* fcc Cu(111) / Ti-terminated Mn5Si3-type Ti5Si3(10-10) junction, stacking from bottom to top, 20:3 coincidence cell, strain ≤ 1.8%, close-packed rows rotated by 3° from one crystal to the next: r²SCAN (remark: this method missed its lab check; an idealized interface) work of adhesion of Ti₅Si₃ on Cu 3.02 J m-2
* C₂H₂* → 2 CH* on Rh(211): harmonic transition-state theory on optB88-vdW//rev-vdW-DF2 (remark: the same calculation in rev-vdW-DF2 missed its lab check on barriers; a much lower path may exist) log10(k1/s⁻¹), forward step, T = 200 °C 0.6, log10(k1/s⁻¹), forward step, T = 300 °C 2.8, log10(k1/s⁻¹), forward step, T = 400 °C 4.3, log10(k_rev/s⁻¹) at 300 °C, per site at unit coverages 0.4, log10 of the probability of reaction per surface impingement from the gas at 300 °C 0.0